First-principles data

When V4W4Mo5 (space group C2/m) is calculated with r2SCAN, the shortest V–V distance is 2.62 angstrom, the dNN(V–Mo) is 2.63 angstrom and the dNN(W–Mo) is 2.65 angstrom. We ran r2SCAN on LaY6In (space group P4/mmm) and found that its dNN(Y–In) is 3.48 angstrom, its shortest Y–Y distance is 3.48 angstrom and its dNN(La–Y) is 3.57 angstrom. When Ti2C (space group Pnma) is calculated with r2SCAN, the dNN(Ti–C) is 2.10 angstrom. When Y2OTe2 (space group Ibam) is calculated with r2SCAN+rVV10, the dNN(Y–O) is 2.29 angstrom and the dNN(Y–Te) is 3.06 angstrom. We ran r2SCAN+rVV10 on TlCaIn2Br5 (space group Cmc2_1) and found that its dNN(Ca–Br) is 2.85 angstrom, its dNN(In–Br) is 3.05 angstrom and its dNN(Tl–Br) is 3.16 angstrom. We ran r2SCAN on SrMgIrZn (space group R3m) and found that its dNN(Ir–Zn) is 2.55 angstrom, its dNN(Mg–Ir) is 2.70 angstrom and its dNN(Sr–Mg) is 3.16 angstrom. When Li2NiBr4 (space group Cmmm) is calculated with r2SCAN+U, the dNN(Ni–Br) is 2.58 angstrom and the dNN(Li–Br) is 2.70 angstrom. We ran r2SCAN on BaZn6Si2 (space group P4/mmm) and found that its dNN(Zn–Si) is 2.49 angstrom, its shortest Zn–Zn distance is 2.70 angstrom and its dNN(Ba–Si) is 3.34 angstrom. We ran r2SCAN on NiRhCu14 (space group Amm2) and found that its shortest Cu–Cu distance is 2.51 angstrom, its dNN(Ni–Cu) is 2.51 angstrom and its dNN(Rh–Cu) is 2.53 angstrom. We ran r2SCAN+U+rVV10 on CrF3·3H2O (space group R3m) and found that its dNN(O–H) is 0.99 angstrom, its dNN(H–F) is 1.61 angstrom and its dNN(Cr–F) is 1.90 angstrom. When BaPdAgSn2 (space group I-4m2) is calculated with r2SCAN, the dNN(Ag–Sn) is 2.74 angstrom, the dNN(Pd–Sn) is 2.74 angstrom and the dNN(Ba–Pd) is 3.67 angstrom. We ran r2SCAN+rVV10 on Ra2H2Po (space group I4/mmm) and found that its dNN(Ra–H) is 2.75 angstrom and its dNN(Ra–Po) is 3.83 angstrom. When MnFe3Co8Ga4 (space group R-3m) is calculated with r2SCAN, the dNN(Fe–Co) is 2.42 angstrom, the dNN(Co–Ga) is 2.43 angstrom and the dNN(Mn–Co) is 2.47 angstrom. We ran r2SCAN on Mg2Pd3P2 (space group C2/m) and found that its dNN(Pd–P) is 2.34 angstrom and its dNN(Mg–P) is 2.76 angstrom. We ran r2SCAN on Fe2MoAl (space group Fm-3m) and found that its dNN(Fe–Al) is 2.56 angstrom and its dNN(Fe–Mo) is 2.56 angstrom. When CsAgNiF5 (space group Imma) is calculated with r2SCAN+U, the dNN(Ni–F) is 1.99 angstrom, the dNN(Ag–F) is 2.06 angstrom and the dNN(Cs–F) is 2.94 angstrom. When Hf2NbN3 (space group C2/m) is calculated with r2SCAN, the dNN(Hf–N) is 2.22 angstrom and the dNN(Nb–N) is 2.27 angstrom. We ran r2SCAN on Hf2ZrCo4Si4 (space group Immm) and found that its dNN(Co–Si) is 2.32 angstrom, its dNN(Hf–Si) is 2.71 angstrom and its dNN(Zr–Si) is 2.72 angstrom. When Ca3Y2ScTe6 (space group C2/m) is calculated with r2SCAN+rVV10, the dNN(Sc–Te) is 3.00 angstrom, the dNN(Y–Te) is 3.07 angstrom and the dNN(Ca–Te) is 3.10 angstrom. When RbPdNp2Se4 (space group Cmcm) is calculated with r2SCAN+rVV10, the dNN(Pd–Se) is 2.51 angstrom, the dNN(Np–Se) is 2.84 angstrom and the dNN(Rb–Se) is 3.28 angstrom. When MgAgInGa (space group R3m) is calculated with r2SCAN, the dNN(Ag–Ga) is 2.69 angstrom, the dNN(Mg–Ag) is 2.84 angstrom and the dNN(Ag–In) is 2.85 angstrom. We ran r2SCAN on La4Ge2C (space group Cmce) and found that its dNN(La–C) is 2.59 angstrom and its dNN(La–Ge) is 3.01 angstrom. We ran r2SCAN on Ba2Au4GaSi3 (space group P-4m2) and found that its dNN(Au–Si) is 2.61 angstrom, its dNN(Au–Ga) is 2.63 angstrom and its dNN(Ba–Au) is 3.46 angstrom. We ran r2SCAN on GdCoAl5 (space group P4/mmm) and found that its dNN(Co–Al) is 2.46 angstrom and its dNN(Gd–Al) is 2.96 angstrom.